First-principles data

tin platinum selenide (SnPt$_4$Se$_{10}$) [P$\bar{3}$m1, #164], Ga incorporated on the Sn sublattice ($\mathrm{Ga_{Sn}}$), substituted fraction x = 1/4 by r2SCAN+D3(BJ) -> density of states within about 0.4 eV of the Fermi energy 0.152 states/eV per atom
TiPtAl5 [P4/mmm], neutral Al vacancy (11-fold site), 28-atom cell by HSEsol -> density of states within about 0.4 eV of the Fermi energy 0.338 states/eV per atom
ordered Ba$_{0.5}$Sr$_{0.25}$Ca$_{0.25}$ [F$\bar{4}$3m, #216], Zr incorporated on the Ca sublattice ($\mathrm{Zr_{Ca}}$), substituted fraction x = 1/8 by vdW-DF3-opt2 (remark: doubtful: it includes the strain energy of another functional's geometry) -> substitution energy 2.12 eV
In$_2$SnBr$_2$I$_2$ [C2/m, #12] by rMS-RPBEl -> electron band mass 0.55 m_e
LaRu2Ga3 [P6/mmm], neutral La vacancy, 36-atom cell by DFT-HSE06 -> density of states within about 0.4 eV of the Fermi energy 0.568 states/eV per atom
intermetallic YNb$_3$Fe$_8$ [P3m1, #156], neutral Nb-on-Fe antisite defect ($\mathrm{Nb_{Fe}}$) (next to 6 Fe, 4 Nb and 2 Y), supercell of 36 atoms by DFT-PBEsol -> density of states within about 0.4 eV of the Fermi energy 1.262 states/eV per atom, spin polarization near the Fermi level -9.87 %, cell spin magnetic moment 18.68 μ_B, maximum atom-resolved spin moment 1.313 μ_B
NiCu3 [I4/mmm] by DFT-PBEsol -> volume 11.0 Å³/atom
intermetallic Fe$_6$MnCo$_2$ [R$\bar{3}$, #148] by DFT-HSE06 (remark: doubtful) -> energy of mixing ΔE$_{mix}$ (reference states: Fe$_2$Co and Fe$_2$Mn, both in space group P$\bar{3}$m1) 9.374 meV/atom
WMoSSe3 [R3m], As substituting for S, 1 in 4 by GFN1-xTB (tight binding) (remark: doubtful: it relaxed to a cell whose proportions differ from the given one's by over 8%) -> calculated largest spacing between adjacent energy levels near the Fermi level 0.384 eV, calculated highest occupied to lowest unoccupied eigenvalue gap 0.000 eV
lanthanum yttrium sulfide (La$_6$YS$_8$) [I4/mmm, #139] by TM -> density of states within about 0.4 eV of the Fermi energy 0.453 states/eV per atom
hafnium zirconium titanium nitride (Hf$_2$ZrTiN$_2$) [Amm2, #38] by DFT-r2SCAN -> length of lattice vector a 3.210 Å, cell parameter along the b axis 7.534 Å, c 7.338 Å, ρ$_{calc}$ 9.809 g/cm³, ⟨d$_{NN}$⟩ 2.167 Å, smallest interatomic separation 2.094 Å
Zr$_2$TaSiC$_4$ [P3m1, #156], P incorporated on the Si sublattice ($\mathrm{P_{Si}}$), substituted fraction x = 1/4 by DFT-r2SCAN -> substitution energy 1.51 eV
SnSi7 [P21/m], Ga substituting for Sn, 1 in 8 by DFT-PBEsol (remark: doubtful: the cell isn't fully relaxed) -> density of states within about 0.4 eV of the Fermi energy 0.140 states/eV per atom
scandium bismuth selenide (Sc$_5$Bi$_4$Se) [I4/mmm, #139], (001) surface plane, 14.6 Å thick by r2SCAN+SOC -> density of states within about 0.2 eV of the Fermi energy 0.291 states/eV per atom
NbPtS$_2$Se$_2$ [Pm, #6], isolated sheet, 5-layer by r2SCAN+D3(BJ) -> calculated VBM–CBM gap 0.00 eV
ordered Ge$_{0.25}$Si$_{0.75}$ [P$\bar{4}$m2, #115], (100) surface plane, H-terminated 9.7 Å slab by DFT-PBEsol -> calculated lowest direct band-gap energy E$_{dir}$ 0.891 eV
SrMgAl4 [P6/mmm], (10-10) surface, 16.1 Å film by DFT-PBEsol -> γ$_{surf}$ 1.15 J/m2
SrH$_2$PbO$_2$Br$_2$ [Cm, #8], N incorporated on the O sublattice ($\mathrm{N_{O}}$) (2-fold site), substituted fraction x = 1/16 by DFT-PBEsol (remark: doubtful) -> calculated largest spacing between adjacent energy levels near the Fermi level 2.408 eV
intermetallic Mg$_{15}$Mn [P$\bar{6}$m2, #187] by PBEsol+DMFT -> largest paramagnetic-state d-shell local moment at long times 3.248 μ_B, largest equal-time local magnetic moment of any d shell 3.368 μ_B
intermetallic RuNi$_2$Cu [R3m, #160], (11$\bar{2}$0) surface plane, 5.1 Å thick by DFT-r2SCAN -> calculated VBM–CBM gap 0.00 eV
intermetallic HfCuSn [P4/nmm, #129], Mn incorporated on the Hf sublattice ($\mathrm{Mn_{Hf}}$), substituted fraction x = 1/8 by DFT-PBEsol (remark: doubtful) -> substitution energy 3.07 eV
ordered Ge$_{2.5}$Si$_{1.5}$C$_3$ [P1, #1], neutral Ge self-interstitial ($\mathrm{Ge_{i}}$), supercell of 28 atoms by DFT-HSE06 -> density of states within about 0.4 eV of the Fermi energy 0.074 states/eV per atom
TiCoNiZn [F-43m] by HISS -> calculated VBM–CBM gap 0.00 eV
hafnium tantalum gallium silicide (Hf$_4$Ta$_4$GaSi$_3$) [P2, #3] by DFT-PBEsol -> K$_0$ 179 GPa
MgZn$_5$SeTe$_5$ [P1, #1] by DFT-HSE06 -> calculated largest spacing between adjacent energy levels near the Fermi level 2.147 eV, calculated highest occupied to lowest unoccupied eigenvalue gap 2.147 eV
intermetallic Ba$_7$Sr$_4$Ca [P$\bar{3}$m1, #164], (10$\bar{1}$0) surface plane, 5.8 Å thick by HSE03 (remark: doubtful: it includes the strain energy of another functional's geometry) -> γ$_{surf}$ 0.38 J/m2
NaCl-type barium polonide, Sr incorporated on the Ba sublattice ($\mathrm{Sr_{Ba}}$), substituted fraction x = 1/16 by DFT-HSE06 -> calculated largest spacing between adjacent energy levels near the Fermi level 2.088 eV, calculated highest occupied to lowest unoccupied eigenvalue gap 2.088 eV
RuCoNi [I4mm], (100) surface, 10.2 Å film by DFT-r2SCAN -> work function 4.47 eV
intermetallic Cr$_3$Al$_4$ [I4/mmm, #139] by PBEsol+DMFT -> largest paramagnetic-state d-shell local moment at long times 1.970 μ_B, largest equal-time local magnetic moment of any d shell 2.667 μ_B
HfPd14Al [P4/mmm], neutral C interstitial, 32-atom cell by DFT (LDA) -> density of states within about 0.4 eV of the Fermi energy 0.851 states/eV per atom
Ta3Al [Cmcm], (001) surface, 4.7 Å film by DFT-r2SCAN -> density of states within about 0.2 eV of the Fermi energy 1.130 states/eV per atom
CuPt-ordered InGaSb2 [R3m], (11-20) surface, 4.5 Å film by DFT (LDA) (remark: doubtful: it includes the strain energy of another functional's geometry) -> γ$_{surf}$ 0.46 J/m2